crystal & space group & case & theory & remark & result \\
\hline
Au3Li & Pm-3m & (111) surface, 11.5 Å film & GGA-PBEsol & doubtful & DOS near EF (about ±0.2 eV) 0.399 states/eV per atom \\
VPtNi & C2/c, no. 15 & (001) facet, t_film = 10.7 Å & GGA-PBEsol & - & DOS near EF (about ±0.2 eV) 0.895 states/eV per atom \\
MnP-type platinum silicide & - & (100) facet, t_film = 8.4 Å & optB88-vdW & doubtful & DOS near EF (about ±0.2 eV) 0.337 states/eV per atom \\
Ti₃Co₂NiSi₃ & Amm2, no. 38 & - & GGA-PBE & - & DOS near EF (about ±0.2 eV) 0.781 states/eV per atom; GH 101.9 GPa; aggregate Young's modulus Y (VRH) 257.6 GPa \\
pyrite iridium oxide & - & (110) facet, t_film = 6.9 Å & GGA-PBEsol & - & DOS near EF (about ±0.2 eV) 0.606 states/eV per atom \\
Ti₃Cr₃S & Cm, no. 8 & - & GGA-PBE & - & DOS near EF (about ±0.2 eV) 0.745 states/eV per atom \\
hafnium carbide (HfC) & - & (001) film, ca. 9 Å thick, outermost hafnium exchanged for niobium & GGA-PBE & - & DOS near EF (about ±0.2 eV) 0.204 states/eV per atom \\
ZrVP & Pnma, no. 62 & (100) facet, t_film = 9.8 Å & GGA-PBEsol & - & DOS near EF (about ±0.2 eV) 0.697 states/eV per atom \\
InBNSb & R3m, no. 160 & (112̄0) facet, t_film = 7.2 Å & r²SCAN & - & DOS near EF (about ±0.2 eV) 0.213 states/eV per atom \\
TaW & - & (010) film, about 9 Å thick ({110} on the underlying cubic axes) & GGA-PBE & - & DOS near EF (about ±0.2 eV) 0.813 states/eV per atom \\
Ti₂NP & R3̄m, no. 166 & (112̄0) facet, t_film = 4.8 Å & GGA-PBE & - & DOS near EF (about ±0.2 eV) 0.531 states/eV per atom \\
TiNbGe₂ & Cmmm, no. 65 & (100) facet, t_film = 5.4 Å & DFT-LDA & - & DOS near EF (about ±0.2 eV) 1.072 states/eV per atom \\